Calculated properties

[r2SCAN molecular dynamics] initially bare W(110), after adding 7.1 Cl per nm², one impact of a neutral 25 eV Ar atom, incident along the normal, aimed at a point 0.1 Å from the highest atom, which is Cl, on a line that passes 0.08 Å from Cl 1.9 Å above the top and 1.30 Å from W 0.1 Å below the top, slab at 0 K, depths below the host's highest atom, negative above it (remark: one trajectory, not a mean): r(projectile–nearest atom) at t = 78.7 fs = 2.56 Å, r(projectile–nearest atom) at t = 104.5 fs = 3.11 Å, r(projectile–nearest atom) at t = 125.9 fs = 3.71 Å, r(projectile–nearest atom) at t = 148.3 fs = 3.75 Å, r(projectile–nearest atom) at t = 170.6 fs = 3.88 Å, r(projectile–nearest atom) at t = 192.9 fs = 4.11 Å
[HSE06 on r2SCAN geometries] amorphous In-Ga oxide (In:Ga = 1:5), Ga atom (bonded to 4 O; 3.33 Å from the defect) at interstitial H (charge -1; as a hydroxyl; nearest metals In at 2.5 Å, Ga at 2.6 Å, Ga at 2.6 Å, In at 3.0 Å and Ga at 3.2 Å) (remark: such values missed their lab check; a learned potential made the glass; metals trap two of the electrons, and in HSE06 such forms are almost never as stable as charge +1): ⁷¹Ga C_Q = -21.0 MHz
[r2SCAN on HSE06 geometries] 4H-SiC, Cd-for-Si substitution (Cd_{Si}), 4H polytype, charge +1, spin 3/2, on the hexagonal site of Si, about C3v symmetry, nucleus: C with 4 Si at 1.88 to 1.89 Å, 2.88 Å from the atom with the most spin, mean of 6 alike (remark: in a test radical the isotropic part was over 25% off the all-electron value): isotropic ¹³C hyperfine coupling constant = 5.00 MHz, b(¹³C) (where A∥ = a + 2b) = 2.29 MHz
[DD-PBE0 on HSE06 geometries] m-HfO2, Ti-for-Hf substitution next to a N interstitial (Ti_{Hf}–N_{i}), charge 0, spin 1/2, about C1 symmetry, nucleus: Ti with 7 O at 1.94 to 2.54 Å and 1 N at 2.04 Å, part of the defect, 2.04 Å from the atom with the most spin (remark: not checked against measurements; this charge is never the stable one): ⁴⁷Ti QCC = 39.7 MHz
[LAK on r2SCAN geometries] a-In-Ga-O (cation ratio In:Ga = 3:1), O atom (bonded to 4 In; 1.87 Å from the defect) at interstitial H (charge +1; as a hydroxyl; nearest metals In at 2.6 Å, Ga at 2.6 Å, Ga at 2.7 Å, In at 2.9 Å and In at 2.9 Å) (remark: such values missed their lab check; a learned potential made the glass; the sign means little, as η is near 1): ¹⁷O C_Q = -4.40 MHz
[LAK on r2SCAN geometries] amorphous In-Zn oxide (In:Zn = 1:2), O atom (bonded to 1 In and 3 Zn; 2.64 Å from the defect) at interstitial H (charge -1; as H on metal; nearest metals In at 1.8 Å, Zn at 1.9 Å, Zn at 2.1 Å, In at 2.9 Å and In at 2.9 Å) (remark: such values missed their lab check; a learned potential made the glass; usually not the lowest form at this charge): ¹⁷O C_Q = 0.95 MHz
[DFT-HSE06] SiO2 on (001)-oriented Si with 1.5% compressive biaxial strain applied, Si atom (bonded to 4 O at 1.60 to 1.62 Å; bonded to the added O; 0.3 Å into the Si from the interface) at interstitial O (charge 0; 0.1 Å into the Si from the interface) in a stack (remark: one small model of the interface): IAO partial charge on Si in the ground state = 1.80 e
[r2SCAN+rVV10] Si(110) with one F on each top Si atom, etch step (*Si)SiF3 + Br(g) → *Si• + SiBrF3(g) (Br• breaking the last Si-Si back bond; once the site has reacted with 2 F2), 1.25 nm² cell (remark: not checked against measurements): desorption energy of the product molecule = 0.39 eV
[binary-encounter-Bethe (BEB) theory on G0W0 levels//ωB97X-D3(BJ)] gaseous CBr2I2, name: dibromodiiodomethane (remark: not checked against measurements): position of the maximum in the electron ionisation cross-section = 58 eV
[rev-vdW-DF2] AlH(CH3)2 adsorbed on Al-terminated Al3Ti(110) precovered with 3.6 CH3CH(CH3)O per nm², 1.4 nm² cell (remark: the layer rearranges into a higher form than its reference, and a lower one may exist; an adsorbed state may be short-lived): smallest bond length between H of the adsorbate and Al of the surface = 1.77 Å, maximum Al-C bond length within the adsorbate = 1.99 Å, adsorbate Al–H bond length = 1.73 Å
[PBE0-D3(BJ) on r2SCAN+rVV10 geometries] amorphous Hf2Si2O5N2, reaction Hf-O + H2 → Hf-H + H-O of one molecule with one Hf-O bond, at one 2.11 Å bond picked as typical, with the attacked Hf bonded to 4 O and 2 N, and the leaving O to 1 Si and 2 Hf at angles of 97° and 100° to the bond (remark: barely checked against measurements; a learned potential made the glass; other bonds change too; probably about 0.2 eV too low, to judge by coupled cluster on molecules; the search is unsure in glasses with a metal): energy of the transition state with respect to the separated reactants (free molecule and glass) = 2.52 eV
[DFT-r2SCAN] a-In-Ga-O (cation ratio In:Ga = 2:1), In atom (with a share of the trapped electrons; neighbours O at 2.07, 2.19, 2.25, 2.29 and 2.43 Å; nearest metal In at 2.86 Å; 2.15 Å from the defect) at an O vacancy holding one H (charge -1; as H on metal; the missing O was bonded to 3 In and 1 Ga; nearest metals In at 1.9 Å, Ga at 2.1 Å, In at 2.1 Å, In at 2.6 Å and In at 3.3 Å) (remark: such values missed their lab check, which had only other elements; a learned potential made the glass; the structure isn't a minimum in HSE06; it may ionize in a larger cell; metals trap two of the electrons, and in HSE06 such forms are almost never as stable as charge +1): quadrupole coupling constant C_Q of ¹¹⁵In = -229 MHz, electric field gradient asymmetry parameter = 0.77
[RPBE//rev-vdW-DF2] dissociation of adsorbed cyclo[C(O)CCHCHCHCH] into cyclo[C(O)CCCHCHCH]* and H* on Ir(100): activation barrier relative to the adsorbed reactant = 0.49 eV
[r2SCAN+rVV10 on rev-vdW-DF2 geometries] clean (110) facet of RuO2, ordered monolayer of the phosphonic acid C4H11O3P (R-PO(OH)2 → RPO3H* + H*, R = butyl, H* on a surface anion), 5.1 molecules per nm², 2 per cell (remark: not checked against measurements; r2SCAN+rVV10's magnetism here may be an artefact): Φ_bare = 5.61 eV
[r2SCAN+rVV10] orthorhombic (Pca2_1) Hf0.5Zr0.5O2(001) ferroelectric capacitor with W(110) electrodes at zero bias, 8 cation planes thick, ordered alloy, bcc W strained to fit the film, abrupt single-domain model, polarization counted from cubic fluorite, with 1/2 O removed and 1/2 N added for each outermost cation at its top interface, polarized toward the top interface (remark: not checked against measurements): out-of-plane E-field in the film (negative if depolarizing) = -1.2 MV/cm
[PBEsol ΔSCF on HSE06 geometries] amorphous SiO2 on amorphous InGaZnO4 (model 2), O atom (bonded to 2 Ga at 1.84 to 1.86 Å and 1 Zn at 2.06 Å; 2.6 Å from the defect's centre; 3.3 Å into the amorphous InGaZnO4 from the interface) at an O vacancy with 2 N in place of 2 O beside it (charge +5; spin moment 1 μB; 4.0 Å into the amorphous InGaZnO4 from the interface) in a stack (remark: atoms' shifts narrowly missed their lab check; one small model of the interface; includes a wider rearrangement of the stack; an unsure alignment; atoms move off their sites; the defect has rebonded away from its first site): oxygen 1s chemical shift excluding final-state screening, referred to the average photoemission line inside the amorphous InGaZnO4 film without the defect = 1.14 eV, core-hole screening part of the oxygen 1s XPS peak shift from the mean position inside the defect-free amorphous InGaZnO4 layer = 0.06 eV